DFT results

r2SCAN predicts that the (0001) surface of Mg3WO6 (R3) has a surface energy per unit area of 1.03 J/m2.
r2SCAN predicts that VGa (P4/mmm) has a calculated density of 6.98 g cm⁻³, an E_compound − E_competing phases of -9 meV atom⁻¹, a cohesive energy E_c of 4.06 eV per atom and a N(E_F) of 0.50 per eV per atom.
r2SCAN predicts that the (1 1 0) face of NiZnSb (F4̄3m) (no spin) has an electron work function of 4.69 eV.
r²SCANh predicts that SrCa7In16O32 (P-43m) has a net magnetization of 0.00 Bohr magnetons per atom.
r²SCAN+U+rVV10 gives the (1 0 1̄) face of copper(II) iodate (P2₁) an ionisation energy of 7.23 eV.
r2SCAN predicts that SrMg₆Ga₂ (C2/m) has a bulk modulus K of 37 GPa.
r2SCAN predicts that the (1 1 0) face of Zr₆CN₂ (C2/m) has an electron work function of 3.04 eV.
r²SCAN+rVV10 gives La₂NiP (Cmcm) a G-modulus of 28 GPa and a modulus of elasticity of 73 GPa.
r2SCAN predicts that Cs₄Au₃ (I4̄3d) has a bulk modulus K of 11 GPa.
r2SCAN gives the (1 0 1̄) face of Zn₁₂SnGe₅O₂₄ (P1) a surface energy per unit area of 1.04 J/m2.
r2SCAN predicts that Y₁₁FeAl₂₀O₄₈ (F222) has a volume of 10.7 Å³/atom.
r²SCAN+rVV10 gives the (0 1 0) face of Na₃AlP₂ (Ibam) a χ (semilocal DFT) of 1.01 eV and an ionization potential (semilocal DFT) of 2.87 eV.